Compound	Space group	Case	Functional	Remark	Result
In2 N1 P1	P3m1	at 1.5 GPa	PET-OMAD-S (machine-learned potential)	-	min. optical phonon freq. at Γ (imag. as negative) 29.11 cm^-1
Cs3 I1 O1	Pm3̄m	-	HSE06	-	ΔHf -1.25 eV per atom
Cd2 Mg1 O6 W1	R3	+1.5% shear strain between [0001] and [11-20]	r2SCAN	without LO-TO splitting	top zone-centre optical mode 818 cm^-1
F6 K1 Rh1	R3̄	at 20 GPa	r2SCAN	without LO-TO splitting	top zone-centre optical mode 691 cm^-1
B2 O4 S1 Sc2 Se1	Cm	-	AK13	doubtful	harmonic mean of the directional hole effective masses 1.300 mₑ
Ca4 Ge1 P4 Sn1	Cm	-	r2SCAN	-	average distance from Ge to its 3 nearest neighbors 2.437 angstrom; average distance from Sn to its 3 nearest neighbors 2.564 angstrom
Ag5Mg	R32	-	LDA	-	density of states within about 0.2 eV of the Fermi energy 0.276 states/eV per atom
Mo2Au	Fmmm	-	HSE06	-	volume 16.0 Å^3/atom
ZrCuSn	P-6m2	-	PBEsol	-	min. optical phonon freq. at Γ (imag. as negative) 81.54 cm^-1
Ca1 Hf2 N4 Sr1	P4mm	+1.6% biaxial strain in the (001) plane	r2SCAN	-	εzz (z normal to the (001) plane) -1.387 %
Br1 Cs2 I1 O1 Rb2	I4mm	-	r2SCAN	-	ε(0) 7.4
KAuS2	P4/mbm	-	r2SCAN	-	ΔHf -0.71 eV per atom
Cu2MnGeSe4	I-42m	-	PBEsol+SOC	-	net magnetization 0.62 μ_B/atom
Ba1 O6 Pt1 W1	P312	-	MS1	-	computed band gap 2.01 eV
Zn3Sn3Sb4P2	Cm	-	r2SCAN	-	ΔHf -0.10 eV per atom
C5 Ge1 Si5 Sn1	P3m1	at 20 GPa	r2SCAN	-	volume 11.4 Å^3/atom
Ag1 La1 Ni4	F4̄3m	-	LDA	-	density of states within about 0.2 eV of the Fermi energy 1.081 states/eV per atom
Ag2 Ni2 Sb1 Sn1	P4mm	on the lattice of Ag2Au2SnSb	r2SCAN	without LO-TO splitting	top zone-centre optical mode 142 cm^-1
Ba2 H6 Os1	Fm3̄m	-	MS1	-	volume 14.5 Å^3/atom
Al4 In1 P4 Sb1	R3m	+3% uniaxial strain along [11-20]	LDA	-	energy difference ΔE with respect to the unstrained lattice 6.623 meV/atom; uniaxial stress (tension positive) 3.084 GPa
Cs2SiGeH6	Pm	-	PBEsol	-	ε(0) 6.9
Au1 Nb4	I4/m	-	HSE06	-	volume 17.8 Å^3/atom
VFeF6	R-3	+2% biaxial strain in the (0001) plane, other dimensions held	PBEsol	-	mean nearest-neighbour distance 1.886 angstrom; shortest center-to-vertex distance in the F coordination polyhedron 1.873 angstrom; longest F bond length in the first coordination shell 1.977 angstrom
As2 Pd1 Pt2	R3̄m	on the lattice of PdPt2Sb2	r2SCAN	-	density of states within about 0.2 eV of the Fermi energy 0.428 states/eV per atom
Be1 Hg4 Se5	I4̄	-	HSE06	-	min. optical phonon freq. at Γ (imag. as negative) 27.99 cm^-1
In2 Mg1 S2 Se2	P1	-	r2SCAN	-	harmonic mean of the directional hole effective masses 0.514 mₑ; highest phonon frequency at q = 0 for the cell used in the calculation 340.1 cm^-1; mixing energy relative to MgIn₂Se₄ and MgIn₂S₄ in the I4̄ structure 2.293 meV/atom
Ga2GeSe	I-42d	-	PBEsol+D3(BJ)	-	electron band mass 0.03 mₑ
Sr2RuAuSi2	P-4m2	-	PBEsol	-	volume 23.2 Å^3/atom
Mn1 Nb1 O6 V1	P1	-	SevenNet-l3i5 (machine-learned potential)	-	K0 31 GPa
F6 Os1 Rb1	R3̄m	-	HSE06	-	volume 17.7 Å^3/atom
Ta3Mn3Ir3AlTl2	Imm2	-	TM	doubtful: it includes the strain energy of another functional's geometry	ΔHf -0.13 eV per atom
Zn2AlGaP2O2	Pc	-	MACE-MPA-0 (machine-learned potential)	-	K0 97 GPa